DFT results

| crystal | symmetry | system | theory | remark | result |
|---|---|---|---|---|---|
| trigonal Mg3Cd3Se2Te4 | P3m1, trigonal | +1% biaxial strain in the (0001) plane | GW (G0W0 from r2SCAN) | - | computed bandgap 2.08 eV |
| InGa2AlAs4 | Pmm2 | +1.6% biaxial strain in the (001) plane | PET-OMAD-S (machine-learned potential) | without LO-TO splitting | highest-frequency Γ mode without LO–TO splitting 350 cm-1 |
| tetragonal La2CaAl | P4/mmm, tetragonal | - | OFR2 | - | atomic volume 33.5 Å3/atom |
| arsenopyrite-type iridium dinitride | - | +2.4% uniaxial strain along [010] | DFT-PBEsol | - | atomic volume 9.2 Å3/atom |